Computed values

tetragonal Mg6In2N in #123
functional: r2SCAN
remark: metallic, and in good metals electrons carry most of the heat
electronic contribution to the thermal conductivity at 300 K (Wiedemann–Franz law): 56 W/m·K
bulk-to-shear modulus ratio: 1.62
longitudinal sound velocity: 5.28 km s⁻¹
sound velocity vT (shear mode): 3.07 km s⁻¹
mean sound velocity vm: 3.41 km s⁻¹
Debye temperature: 380 K
minimal lattice thermal conductivity (k_min): 0.89 W/m·K

tetragonal TaPt in #123
functional: r2SCAN
remark: metallic, and in good metals electrons carry most of the heat
electronic contribution to the thermal conductivity at 300 K (Wiedemann–Franz law): 73 W/m·K
bulk-to-shear modulus ratio: 2.08
longitudinal sound velocity: 4.76 km s⁻¹
sound velocity vT (shear mode): 2.58 km s⁻¹
mean sound velocity vm: 2.88 km s⁻¹
Debye temperature: 339 K
minimal lattice thermal conductivity (k_min): 0.86 W/m·K

rhombohedral Sc2In2N in #166
functional: r2SCAN
remark: metallic, and in good metals electrons carry most of the heat
electronic contribution to the thermal conductivity at 300 K (Wiedemann–Franz law): 33 W/m·K
bulk-to-shear modulus ratio: 2.28
longitudinal sound velocity: 4.97 km s⁻¹
sound velocity vT (shear mode): 2.62 km s⁻¹
mean sound velocity vm: 2.93 km s⁻¹
Debye temperature: 327 K
minimal lattice thermal conductivity (k_min): 0.80 W/m·K

CrB-type ZrAl in Cmcm
functional: r2SCAN
remark: metallic, and in good metals electrons carry most of the heat
electronic contribution to the thermal conductivity at 300 K (Wiedemann–Franz law): 25 W/m·K
bulk-to-shear modulus ratio: 1.54
longitudinal sound velocity: 6.54 km s⁻¹
sound velocity vT (shear mode): 3.86 km s⁻¹
mean sound velocity vm: 4.28 km s⁻¹
Debye temperature: 472 K
minimal lattice thermal conductivity (k_min): 1.1 W/m·K

tetragonal CaNiGe2Si in #107
functional: r2SCAN
remark: metallic, and in good metals electrons carry most of the heat
electronic contribution to the thermal conductivity at 300 K (Wiedemann–Franz law): 40 W/m·K
bulk-to-shear modulus ratio: 2.13
longitudinal sound velocity: 5.41 km s⁻¹
sound velocity vT (shear mode): 2.91 km s⁻¹
mean sound velocity vm: 3.24 km s⁻¹
Debye temperature: 373 K
minimal lattice thermal conductivity (k_min): 0.93 W/m·K

orthorhombic ordered W0.75Mo0.25 in #71
functional: r2SCAN
remark: metallic, and in good metals electrons carry most of the heat
electronic contribution to the thermal conductivity at 300 K (Wiedemann–Franz law): 140 W/m·K
bulk-to-shear modulus ratio: 2.02
longitudinal sound velocity: 5.50 km s⁻¹
sound velocity vT (shear mode): 3.00 km s⁻¹
mean sound velocity vm: 3.34 km s⁻¹
Debye temperature: 396 K
minimal lattice thermal conductivity (k_min): 1.0 W/m·K

AuSn2 in Pnnm
functional: r2SCAN
remark: metallic, and in good metals electrons carry most of the heat
carrier thermal conductivity LσT at 300 K calculated with PBEsol: 46 W/m·K
bulk-to-shear modulus ratio: 3.94
longitudinal sound velocity: 3.13 km s⁻¹
sound velocity vT (shear mode): 1.36 km s⁻¹
mean sound velocity vm: 1.54 km s⁻¹
Debye temperature: 156 K
minimal lattice thermal conductivity (k_min): 0.38 W/m·K

La3CoZn in C2/m
functional: r2SCAN
remark: metallic, and in good metals electrons carry most of the heat
carrier thermal conductivity LσT at 300 K calculated with PBEsol: 5.4 W/m·K
bulk-to-shear modulus ratio: 2.63
longitudinal sound velocity: 2.97 km s⁻¹
sound velocity vT (shear mode): 1.49 km s⁻¹
mean sound velocity vm: 1.68 km s⁻¹
Debye temperature: 167 K
minimal lattice thermal conductivity (k_min): 0.37 W/m·K

rhombohedral Y2SbTe in #166
functional: r2SCAN+rVV10
remark: metallic, and in good metals electrons carry most of the heat
electronic thermal conductivity at 300 K from the Wiedemann–Franz law (r2SCAN): 33 W/m·K
bulk-to-shear modulus ratio: 1.70
longitudinal sound velocity: 4.40 km s⁻¹
sound velocity vT (shear mode): 2.53 km s⁻¹
mean sound velocity vm: 2.81 km s⁻¹
Debye temperature: 271 K
minimal lattice thermal conductivity (k_min): 0.55 W/m·K

TiAu2Zn in P4/mmm
functional: r2SCAN
remark: metallic, and in good metals electrons carry most of the heat
carrier thermal conductivity LσT at 300 K calculated with PBEsol: 42 W/m·K
bulk-to-shear modulus ratio: 3.02
longitudinal sound velocity: 3.98 km s⁻¹
sound velocity vT (shear mode): 1.91 km s⁻¹
mean sound velocity vm: 2.14 km s⁻¹
Debye temperature: 252 K
minimal lattice thermal conductivity (k_min): 0.67 W/m·K

BaAgAu2Zn2 in P-3m1
functional: r2SCAN
remark: metallic, and in good metals electrons carry most of the heat
electronic contribution to the thermal conductivity at 300 K (Wiedemann–Franz law): 47 W/m·K
bulk-to-shear modulus ratio: 2.66
longitudinal sound velocity: 3.21 km s⁻¹
sound velocity vT (shear mode): 1.61 km s⁻¹
mean sound velocity vm: 1.80 km s⁻¹
Debye temperature: 191 K
minimal lattice thermal conductivity (k_min): 0.45 W/m·K

hexagonal Nb4GaSnC2 in #187
functional: r2SCAN
remark: metallic, and in good metals electrons carry most of the heat
electronic contribution to the thermal conductivity at 300 K (Wiedemann–Franz law): 28 W/m·K
bulk-to-shear modulus ratio: 1.87
longitudinal sound velocity: 6.18 km s⁻¹
sound velocity vT (shear mode): 3.45 km s⁻¹
mean sound velocity vm: 3.84 km s⁻¹
Debye temperature: 462 K
minimal lattice thermal conductivity (k_min): 1.2 W/m·K

cubic ScHfIrPd in #216
functional: r2SCAN
remark: metallic, and in good metals electrons carry most of the heat
electronic contribution to the thermal conductivity at 300 K (Wiedemann–Franz law): 31 W/m·K
bulk-to-shear modulus ratio: 3.95
longitudinal sound velocity: 4.30 km s⁻¹
sound velocity vT (shear mode): 1.87 km s⁻¹
mean sound velocity vm: 2.11 km s⁻¹
Debye temperature: 242 K
minimal lattice thermal conductivity (k_min): 0.66 W/m·K

Hf2CS MAX phase
functional: r2SCAN
remark: metallic, and in good metals electrons carry most of the heat
electronic contribution to the thermal conductivity at 300 K (Wiedemann–Franz law): 52 W/m·K
bulk-to-shear modulus ratio: 1.39
longitudinal sound velocity: 5.66 km s⁻¹
sound velocity vT (shear mode): 3.43 km s⁻¹
mean sound velocity vm: 3.79 km s⁻¹
Debye temperature: 460 K
minimal lattice thermal conductivity (k_min): 1.2 W/m·K

CaPdAl6 in P4/mmm
functional: r2SCAN
remark: metallic, and in good metals electrons carry most of the heat
electronic contribution to the thermal conductivity at 300 K (Wiedemann–Franz law): 61 W/m·K
bulk-to-shear modulus ratio: 1.93
longitudinal sound velocity: 6.43 km s⁻¹
sound velocity vT (shear mode): 3.56 km s⁻¹
mean sound velocity vm: 3.97 km s⁻¹
Debye temperature: 440 K
minimal lattice thermal conductivity (k_min): 1.0 W/m·K

rhombohedral Cu3Co3S8 in #166
functional: r2SCAN
remark: metallic, and in good metals electrons carry most of the heat
electronic contribution to the thermal conductivity at 300 K (Wiedemann–Franz law): 10 W/m·K
bulk-to-shear modulus ratio: 2.64
longitudinal sound velocity: 5.98 km s⁻¹
sound velocity vT (shear mode): 3.00 km s⁻¹
mean sound velocity vm: 3.37 km s⁻¹
Debye temperature: 403 K
minimal lattice thermal conductivity (k_min): 1.1 W/m·K